Calculated properties

HSE06 predicts that Ag2PdPt3S8 (P2/m, No. 10) (wavelength: 589) has a HSE06 refractive index at 589 nm of 3.84 and a birefringence at 589 nm from the HSE06 band structure of 0.384.

HSE06 predicts that zirconium(IV) molybdate (C2/m, No. 12) (wavelength: 589) has a HSE06 refractive index at 589 nm of 2.02 and a birefringence at 589 nm from the HSE06 band structure of 0.061.

HSE06 predicts that Ba3Sc4O9 (R-3m, No. 166) (wavelength: 589) has a HSE06 refractive index at 589 nm of 2.00 and a birefringence at 589 nm from the HSE06 band structure of 0.056.